Simulation summary

According to r²SCAN, Ca12Zn6Al (Im-3) has a magnitude of CQ(Zn) of 11.7 MHz, a highest NQR transition frequency for Zn of 3.18 MHz and a principal component of the electric field gradient at the aluminum site of 0.00 ×10²¹ V/m².
According to r2SCAN+U, MnTa₂(P₂O₇)₃ (P2₁/c, monoclinic) has a magnitude of CQ(Ta) of 362 MHz and a highest NQR transition frequency for Ta of 71.4 MHz.
At the r²SCAN level, Ca₂Cu₃Ga₄Al (P4̄m2, tetragonal) shows a magnitude of CQ(Al) of 2.93 MHz and a highest NQR transition frequency for Al of 0.879 MHz.
According to r2SCAN+rVV10, Cs₂MgBr₃Cl (Immm, orthorhombic) has a magnitude of CQ(Mg) of 2.28 MHz, a highest NQR transition frequency for Mg of 0.617 MHz, a principal component of the electric field gradient at the chlorine site of 8.93 ×10²¹ V/m², an electric field gradient asymmetry η at the chlorine nucleus of 0.12, a magnitude of CQ(Cl) of 17.6 MHz and a highest NQR transition frequency for Cl of 8.84 MHz.
According to r²SCAN, ScCrAs₂ (R3̄m, rhombohedral) has a magnitude of CQ(Cr) of 6.06 MHz, a highest NQR transition frequency for Cr of 3.03 MHz, a principal component of the electric field gradient at the arsenic site of 1.12 ×10²¹ V/m², an electric field gradient asymmetry η at the arsenic nucleus of 0.00, a magnitude of CQ(As) of 8.42 MHz and a highest NQR transition frequency for As of 4.21 MHz.
According to r²SCAN, K₃LuSb₂O₆ (P3̄m1, trigonal) has a magnitude of CQ(Sb) of 416 MHz, a highest NQR transition frequency for Sb of 125 MHz, a principal component of the electric field gradient at the oxygen site of 7.86 ×10²¹ V/m², an electric field gradient asymmetry η at the oxygen nucleus of 0.16, a magnitude of CQ(O) of 4.87 MHz and a highest NQR transition frequency for O of 1.45 MHz.
According to r2SCAN+rVV10, C₁₃H₈CuF₃N₂Se (C2/m, monoclinic) has a magnitude of CQ(Cu) of 15.5 MHz, a highest NQR transition frequency for Cu of 7.80 MHz, a principal component of the electric field gradient at the selenium site of 53.9 ×10²¹ V/m² and an electric field gradient asymmetry η at the selenium nucleus of 0.34.
At the r2SCAN+U level, KMnPO4·H2O (Pmn21) shows a magnitude of CQ(Mn) of 11.3 MHz, a highest NQR transition frequency for Mn of 3.38 MHz, a principal component of the electric field gradient at the hydrogen site of 3.65 ×10²¹ V/m², an electric field gradient asymmetry η at the hydrogen nucleus of 0.08, a magnitude of CQ(H) of 0.252 MHz and a highest NQR transition frequency for H of 0.194 MHz.
According to r²SCAN, LuRuB₄ (Pbam, orthorhombic) has a magnitude of CQ(Ru) of 55.1 MHz and a highest NQR transition frequency for Ru of 15.7 MHz.
At the r²SCAN level, LuNi₂B₂ (C2/c, monoclinic) shows a magnitude of CQ(Ni) of 9.87 MHz, a highest NQR transition frequency for Ni of 5.53 MHz, a principal component of the electric field gradient at the boron site of 0.87 ×10²¹ V/m², an electric field gradient asymmetry η at the boron nucleus of 0.59, a magnitude of CQ(B) of 0.851 MHz and a highest NQR transition frequency for B of 0.450 MHz.
According to r²SCAN, Y₃GaN (Cmcm, orthorhombic) has a magnitude of CQ(N) of 0.120 MHz and a highest NQR transition frequency for N of 0.118 MHz.
At the r²SCAN level, Co5ZnAl2B2 (P4/mbm) shows a magnitude of CQ(Al) of 2.16 MHz, a highest NQR transition frequency for Al of 0.597 MHz, a principal component of the electric field gradient at the boron site of 0.53 ×10²¹ V/m², an electric field gradient asymmetry η at the boron nucleus of 0.98, a magnitude of CQ(B) of 0.517 MHz and a highest NQR transition frequency for B of 0.297 MHz.